First-principles data

1. hexagonal Mo₂Ru₃Ni (#187), (11-20)-oriented surface, 8.2 Å thick film: r2SCAN (remark: doubtful) work function Φ 4.1 eV
2. Mn5Co2 (C2/c), (001) surface, 12.4 Å film: PBEsol (remark: doubtful) work function Φ 4.4 eV
3. orthorhombic Pt₅NiGeSi₂ (#38), (010)-oriented surface, 17.3 Å thick film: HISS (remark: doubtful) work function Φ 5.1 eV
4. orthorhombic SrMgSi (#62), (100)-oriented surface, 3.9 Å thick film: PBEsol work function Φ 3.1 eV
5. WCr₂, (10-10) slab, thickness ~8 Å, V replacing the outermost Cr atoms: PBEsol work function Φ 4.5 eV
6. NiS2, (100) film, about 9 Å thick: HISS work function Φ 5.1 eV
7. tetragonal NiBi₂O₆ (#136), (001)-oriented surface, 14.7 Å thick film: SOGGA work function Φ 5.2 eV
8. CaAg2ZnF8 (C2/m), (010) surface, 10.3 Å film: PBEsol work function Φ 7.1 eV
9. tetragonal ordered Zr₀.₆Ti₀.₄N (#139), (001)-oriented surface, 11.1 Å thick film: HSE06 (remark: doubtful) work function Φ 1.9 eV
10. ordered Hf₀.₆Zr₀.₄Se₂, vanadium at the Zr position in a sheet, 1 out of 4: HSE06 (remark: doubtful) work function Φ 6.2 eV
11. YRh₂B₂C, (100) slab, thickness ~8 Å, Ir replacing the outermost Rh atoms: r2SCAN work function Φ 4.6 eV
12. tetragonal LaSc₅Rh₄ (#123), (101)-oriented surface, 12.6 Å thick film: rMS-RPBEl work function Φ 3.3 eV
13. trigonal NiTeS (#156), 2D slab, 4L: LDA (remark: doubtful) work function Φ 4.7 eV
14. MnAsSe4 (C2/m), sheet, 1 layer: LDA work function Φ 5.7 eV
15. tetragonal VW₃Cr₄ (#123), (110)-oriented surface, 8.4 Å thick film: r2SCAN work function Φ 4.9 eV
16. TaCu2Zn3 (P4/mmm), (110) surface, 6.0 Å film: PBEsol work function Φ 4.5 eV
17. rhombohedral ordered Zr₀.₅Ti₀.₅As (#160), (11-20)-oriented surface, 7.3 Å thick film: MS-B86bl work function Φ 3.9 eV
18. SrRuGa, (101) slab, thickness ≈ 8 Å, indices referred to the ordered cell: HISS (remark: doubtful: this k-mesh is coarse for a metal) work function Φ 3.5 eV
19. trigonal Mn₂Ga₂Se₅ (#164), 2D slab, layer count 1: LDA (remark: not the ground state) work function Φ 4.1 eV
20. cubic Y₆Al₂C (#225), (111)-oriented surface, 22.1 Å thick film: HISS work function Φ 3.7 eV
21. orthorhombic La₂YNi (#62), (110)-oriented surface, 8.6 Å thick film: HISS work function Φ 2.9 eV
22. rhombohedral SrAg₂Zn (#160), (11-20)-oriented surface, 9.1 Å thick film: HSE06 work function Φ 3.4 eV
23. orthorhombic Pd₂B (#58), (010)-oriented surface, 7.6 Å thick film: PBEsol work function Φ 4.7 eV
24. tetragonal PtNiSi (#129), (100)-oriented surface, 12.4 Å thick film: HSE06 work function Φ 4.9 eV
25. Nb₂Se₃, 2D slab: optB88-vdW (remark: doubtful) work function Φ 5.3 eV
26. ScAg8Zn2 (C2/m), (110) surface, 7.9 Å film: optPBE-vdW work function Φ 4.5 eV
27. orthorhombic TaAu₅ (#38), (010)-oriented surface, 5.6 Å thick film: LDA (remark: doubtful: the cells may differ in a second way, such as a distortion that only some of them made, so their differences needn't come from the stated change) work function Φ 5.3 eV
28. tetragonal Y₅CuGa₄ (#123), (110)-oriented surface, 9.8 Å thick film: HSE06 work function Φ 3.4 eV
29. Ca2GaSi (Amm2), (010) surface, 8.8 Å film: r2SCAN+D4 work function Φ 3.3 eV
30. MnCo4Al5 (P4/mmm), (110) surface, 8.0 Å film: r2SCAN (remark: doubtful) work function Φ 4.8 eV
31. Mg₃Sc₃Pd₂Au, (10-10) slab, roughly 12 angstroms thick, using the ordered phase's crystallographic axes, outermost magnesium atoms replaced by indium: PBEsol work function Φ 3.8 eV
32. Sc₅GeS₄, (110) slab, around 12 Å thick, {210} surface in the parent cubic setting, substitutional In on the outermost Sc sites: r2SCAN work function Φ 4.4 eV